Computed values

When TiVMo2Pd2 (No. 74) is calculated with DFT (LDA) (remark: doubtful: it includes the strain energy of another functional's geometry), the ΔE_mix vs. P4/nmm VMoPd and P4/nmm TiMoPd is -6.849 meV/atom.